We ran DFT (r2SCAN) on Pd1 Pt5 (C2/m) and found that its shortest distance from Pt to its first shell of neighbours is 2.764 Å and its longest distance from Pt to its first shell of neighbours is 2.812 Å.
When Ag1 Au1 Pd2 Pt7 (Cm) is calculated with DFT (r2SCAN), the shortest distance from Pt to its first shell of neighbours is 2.742 Å and the longest distance from Pt to its first shell of neighbours is 2.957 Å.
We ran r2SCAN+D3(BJ) on Nb1 Pt2 S4 Se2 (C2/m) and found that its shortest distance from Pt to its first shell of neighbours is 2.369 Å and its longest distance from Pt to its first shell of neighbours is 2.560 Å.
We ran DFT (r2SCAN) on Pt3Ni3Ge4 (Cm) and found that its shortest distance from Pt to its first shell of neighbours is 2.440 Å and its longest distance from Pt to its first shell of neighbours is 2.875 Å.
We ran r2SCAN+D3(BJ) on Pt1 Se3 Sn1 Te3 Zr1 (Cm) and found that its shortest distance from Pt to its first shell of neighbours is 2.525 Å and its longest distance from Pt to its first shell of neighbours is 2.677 Å.
We ran DFT (r2SCAN) on K4Pt2Te3Se (Cm) and found that its shortest distance from Pt to its first shell of neighbours is 2.524 Å and its longest distance from Pt to its first shell of neighbours is 2.657 Å.
When Cd1 Cu2 Pt4 Sc8 Zn1 (P2/m) is calculated with DFT (r2SCAN), the shortest distance from Pt to its first shell of neighbours is 2.781 Å and the longest distance from Pt to its first shell of neighbours is 3.329 Å.
We ran DFT (r2SCAN) on Ag1 Ca4 Pt1 (C2/c) and found that its shortest distance from Pt to its first shell of neighbours is 2.947 Å and its longest distance from Pt to its first shell of neighbours is 3.352 Å.
We ran DFT (r2SCAN) on Pt2AgAuGa4 (Pm) and found that its shortest distance from Pt to its first shell of neighbours is 2.484 Å and its longest distance from Pt to its first shell of neighbours is 2.595 Å.
When Pt5Cu7 (Cm) is calculated with DFT (r2SCAN), the shortest distance from Pt to its first shell of neighbours is 2.559 Å and the longest distance from Pt to its first shell of neighbours is 2.796 Å.
When Bi3 Ni1 Pt1 (P2₁/m) is calculated with DFT (r2SCAN), the shortest distance from Pt to its first shell of neighbours is 2.813 Å and the longest distance from Pt to its first shell of neighbours is 3.029 Å.
We ran DFT (r2SCAN) on Co2 Pt1 Si3 Ti3 (Cm) and found that its shortest distance from Pt to its first shell of neighbours is 2.448 Å and its longest distance from Pt to its first shell of neighbours is 2.988 Å.